| compound | space group | theory | formation enthalpy [eV/atom] |
|---|---|---|---|
| SnSiGe2O8 | Immm | r2SCAN | -2.02 |